Computed values

When Ir2FeCr (Pmm2) is calculated with DFT-r2SCAN, the calculated Eg is 0.00 eV. When Ga4InAlAu2La2 (Pmm2) (1 + 1 superlattice) is calculated with DFT-r2SCAN, the calculated Eg is 0.00 eV. When GaAlAg2O4 (P-3m1) (1 + 1 superlattice) is calculated with OFR2, the calculated Eg is 1.14 eV. When ZnAuPtPd (P4/mmm) (2 + 2 superlattice) is calculated with DFT-HSE06, the calculated Eg is 0.00 eV.